First-principles data

r²SCAN+rVV10 gives a Cl atom (bonded to Ga; one of 2 alike) of intact adsorbed GaCl3 on Ru(0001) slab with an ordered (2×2) overlayer of O adatoms in threefold hcp positions (¼ monolayer) (coverage 0.99 per nm²) (remark: at best metastable, as a reacted form is lower) a bond length Cl-Ga of 2.12 Å and a height above the adsorbate-free surface's top heavy atom of 2.8 Å.
r²SCAN+rVV10 gives a Cl atom (in Cl2Ga; bonded to Ga) of reacted GaCl3 (split into Cl2Ga (on Ir) and Cl (on Ir)) on (2×2) phase of fcc-site O on Ir(111) at 1/4 ML coverage (coverage 0.98 per nm²) (remark: other products may be lower) a bond length Cl-Ga of 2.10 Å and a height above the adsorbate-free surface's top heavy atom of 2.8 Å.